Computed values

hexagonal MoSeTe (space group P-6m2); rVV10; average volume per atom: 23.8 Å³ per atom